Simulation summary

formula, symmetry, functional, peak isothermal entropy change per unit volume in a 5 T field [mJ/(cm³ K)], peak isothermal entropy change in a 5 T field [J/(kg K)]
spinel ZnCr2Se4, -, classical Monte Carlo in a field (on HSE06's couplings and r2SCAN's moments), 26.5, 4.8
Mn2Sc2O7, Fd-3m, classical Monte Carlo in a field (on HSE06's couplings and r2SCAN+U's moments), 59.7, 12.7